{"compound": "a regular Si-Si bond with added H and OH near the interface of nitrided SiO2 on Si(001)", "system": "1.2 Å into the Si from interface 1", "method": "r²SCAN", "remark": "one site in one model; a metastable level in HSE06; a lower structure may be missing; includes a wider rearrangement of the stack; the same calculation in HSE06 missed its lab check", "ε(+2/+1) − E_VBM, Si [eV]": 0.71}